Simulation summary

At the DFT-PBEsol level, substitutional W on the Mo site in the Mo(110)/amorphous Al2O3/Mo(110) stack with 6.2 extra O atoms per nm² (electrode surface layer at interface 1, local coordination 6×Mo + 3×O, areal concentration 8.9×10¹³ cm⁻²) (remark: one site in one model; not checked against measurements) shows a formation energy at the electrode's Fermi level (against bcc W and bcc Mo) of 0.23 eV.